First-principles data

IrIn2 (Fm-3m, #225), (110)-oriented surface, 8.9 Å thick layer by r²SCAN (remark: doubtful) → mean density of states in a window of roughly ±0.2 eV centred on E_F 0.445 states/eV per atom
TaRuCo (P63/mmc, #194), (10-10)-oriented surface, 10.9 Å thick layer by PBEsol → calculated band gap 0.00 eV